First-principles data

formula & symmetry & system & method & remark & net magnetization [Bohr magnetons per atom] \\
\hline
orthorhombic VZrN$_{2}$Cl & F222 & - & PBEsol & - & 0.00 \\
Mn2SO4 & P2/c & - & PBE & - & 1.43 \\
tetragonal CoAgCu$_{2}$ & P4/mmm & at p = 2.5 GPa & r²SCAN+rVV10 & - & 0.46 \\
C14 Laves phase TiFe$_{2}$ & - & uniaxial strain ε = +3.6% along [0001] & PBE & doubtful & 0.87 \\
lepidocrocite (HFeO$_{2}$) & Cmcm & at p = 10 GPa & r²SCAN & not the ground state & 1.25 \\
tetragonal K$_{2}$CuCl$_{4}$ & P4/mmm & - & PBEsol & not the ground state & 0.14 \\
rhombohedral BiRuFe$_{2}$O$_{6}$ & R3 & - & PW91 & not the ground state; doubtful: the run may have ended in a false, metastable or unconverged electronic or spin state & 0.66 \\
cubic Tb$_{3}$Al & Pm$\bar{3}$m & uniaxial strain ε = -1% along [111] & rSCAN & - & 4.94 \\